According to r2SCAN meta-GGA, Ba2Mg7 (R-3m) has a reflectance at 450 nm of 67 %, a reflectance at 550 nm of 69 %, a reflectance at 633 nm of 70 % and a reflectance at 650 nm of 69 %.

According to r2SCAN meta-GGA, Pd15Sn4Te (P4/mmm) has a reflectance at 450 nm of 63 %, a reflectance at 550 nm of 67 %, a reflectance at 633 nm of 66 % and a reflectance at 650 nm of 66 %.

According to r2SCAN meta-GGA, Rh5Sn2Ge (Pbam) has a reflectance at 450 nm of 52 %, a reflectance at 550 nm of 58 %, a reflectance at 633 nm of 60 % and a reflectance at 650 nm of 61 %.

At the r2SCAN meta-GGA level, CuZn6Ga2 (Immm) shows a reflectance at 450 nm of 72 %, a reflectance at 550 nm of 63 %, a reflectance at 633 nm of 74 % and a reflectance at 650 nm of 76 %.

At the r2SCAN meta-GGA level, LaAgZnGa2 (I-4m2) shows a reflectance at 450 nm of 52 %, a reflectance at 550 nm of 51 %, a reflectance at 633 nm of 51 % and a reflectance at 650 nm of 50 %.

At the r2SCAN meta-GGA level, L12 triiron aluminide (Pm-3m) shows a reflectance at 450 nm of 55 %, a reflectance at 550 nm of 62 %, a reflectance at 633 nm of 70 % and a reflectance at 650 nm of 70 %.

At the r2SCAN meta-GGA level, SrPd3B (Pm-3m) shows a reflectance at 450 nm of 45 %, a reflectance at 550 nm of 59 %, a reflectance at 633 nm of 52 % and a reflectance at 650 nm of 51 %.

According to r2SCAN meta-GGA, Zr2O (P-3m1) has a reflectance at 450 nm of 48 %, a reflectance at 550 nm of 51 %, a reflectance at 633 nm of 54 % and a reflectance at 650 nm of 54 %.